First-principles data

With r2SCAN meta-GGA, we obtain for Y3CuZn2 [Cmmm] a colour CIELAB (L*) of 73, a colour CIELAB (a*) of 1, a colour CIELAB (b*) of 2 and a colour CIELAB (C*) of 3.
With r2SCAN meta-GGA, we obtain for Y2W2Si2C [C2/m] a colour CIELAB (L*) of 74, a colour CIELAB (a*) of -2, a colour CIELAB (b*) of 1 and a colour CIELAB (C*) of 2.
With r2SCAN meta-GGA, we obtain for CaAl2Sn2 [P-3m1] a colour CIELAB (L*) of 78, a colour CIELAB (a*) of 1, a colour CIELAB (b*) of -6 and a colour CIELAB (C*) of 7.
Calculations on La2MgPd3Sn4 [P-4m2] with r2SCAN meta-GGA yield a colour CIELAB (L*) of 75, a colour CIELAB (a*) of 2, a colour CIELAB (b*) of 5 and a colour CIELAB (C*) of 6.